First-principles data

Within HSE06 hybrid DFT, Sc8CoIr (#2) is found to have a density of states within about 0.4 eV of the Fermi level of 0.760 states/eV per atom and a highest zone-centre vibration of the computed cell of 263.3 cm⁻¹.
Within MS-B86bl, La2CuSi (Pmmm) is found to have a density of states within about 0.2 eV of the Fermi level of 0.713 states/eV per atom.
Ge4SSe2Te (#12) was studied in PET-OMAD-S (machine-learned potential) (remark: without LO-TO splitting), where its highest zone-center phonon equals 181 cm-1.
LuGeTe3 (#162) was studied in rVV10, where its lowest optical phonon at the zone centre (negative if imaginary) equals 35.73 cm⁻¹.
Hf3CN2 (#164) was studied in r2SCAN meta-GGA, where its resistivity from phonons at 300 K (in the basal plane) equals 13.91 μΩ cm, its resistivity from phonons at 300 K (along c) equals 14.59 μΩ cm, its electron-phonon coupling constant λ equals 0.654 and its electrons' mean free path at 300 K equals 6.524 nm.
Within HSE06 hybrid DFT, MgSnNi2 (Fm-3m) is found to have a density of states within about 0.2 eV of the Fermi level of 0.340 states/eV per atom and a mean Fermi velocity of 9.491 10⁵ m/s.
Within PBEsol+SOC, Ba3InO (#221) is found to have a density of states within about 0.2 eV of the Fermi level of 0.903 states/eV per atom.
Within DFT (PBEsol), V3B4 (#71) (same cell size and shape as Mo3B4) (remark: without LO-TO splitting) is found to have a highest zone-center phonon of 739 cm-1.
Within DFT-LDA, HfNbC2 (R-3m) (+2% biaxial strain in the (11-20) plane) (remark: doubtful: the average over energy may be far from the value at the Fermi level itself, and can even change the other way) is found to have a density of states within about 0.2 eV of the Fermi level of 0.323 states/eV per atom.
cubic BaOsO3 (at 4 GPa) was studied in DFT (PBEsol), where its density of states within about 0.2 eV of the Fermi level equals 0.803 states/eV per atom.
Within rVV10, WMo2S5Te (#156) (-0.5% biaxial strain parallel to (0001)) is found to have a lowest optical phonon at the zone centre (negative if imaginary) of 21.19 cm⁻¹.
Within DFT (PBEsol), sodium tetraselenophosphate (#31) is found to have a formation energy of -0.66 eV/atom.
Within HISS, Pb2Fe2OS2F2 (#139) is found to have a volume of 16.7 Å³/atom.
CsHBrI (#6) was studied in DFT-LDA (remark: doubtful), where its hole mass (harmonic mean over directions) equals 0.578 m_e.
RbSnInBr4Cl2 (#5) ((001)-plane biaxial strain: -2.4%, cell clamped out of plane) was studied in PET-OMat-S (machine-learned potential), where its energy relative to the unstrained cell equals 5.161 meV/atom and its mean in-plane stress, positive in tension equals -0.929 GPa.
Within optPBE-vdW, NaRuO3 (#11) is found to have a volume of 12.2 Å³/atom.